First-principles data

(100) tetragonal FeGaAl surface (#107), 12.1 Å thin film | DFT-r2SCAN | calculated band gap: 0.0 eV
monoclinic Bi8Te9S3 (#6) | r2SCANh | calculated band gap: 1.3 eV